According to r2SCAN, Sc4Ge2Sb (space group I-42d, #122) has a total magnetic moment per atom of 0.14 μB/atom.

At the r2SCAN level, Chinese blue (BaCuSi4O10) shows a total magnetic moment per atom of 0.06 μB/atom.

According to r2SCAN+U, BaWF5 (space group C2/c) has a total magnetic moment per atom of 0.00 μB/atom.

At the r2SCAN+rVV10 level, Eu(NH3)2Br2 (space group C2/m, #12) shows a total magnetic moment per atom of 0.64 μB/atom.

According to r2SCAN+rVV10, C2H12FFeN6O8S2 (space group C2/c, #15) has a total magnetic moment per atom of 0.00 μB/atom.

According to r2SCAN, Sc6VBi2 (space group P-62m) has a total magnetic moment per atom of 0.00 μB/atom.

According to r2SCAN+U, ZnMoO2 (space group R-3m, #166) has a total magnetic moment per atom of 0.00 μB/atom.

At the r2SCAN level, RbRhNp2S4 (space group Cmcm, #63) shows a total magnetic moment per atom of 0.85 μB/atom.